DFT results

When the reaction Mo(cht)(CO)3 → Mo(cht)(CO)2* + CO (Mo(cht)(CO)3 = tricarbonyl(cycloheptatriene)molybdenum) at a full inhibitor layer of butylphosphonic acid (bound by BuPO3H2 + OH* → PC4H10O3* + H2O; 3.4 per nm²), less one molecule per cell, on amorphous SiO2 film surface with an areal OH density of 4.1/nm² (10 Pa gas pressure, 1.45 nm² cell) is calculated with transition-state theory on optB88-vdW//r²SCAN+rVV10 (remark: not checked against measurements; a spectator ligand has slipped on or left its metal; from a constrained structure, not a true saddle; one patch of a glass that a learned potential made; the slab has a lower form; with estimated vibrations), the base-10 logarithm of the unimolecular rate constant from the adsorbed state in s⁻¹ at 250 °C is -7.8.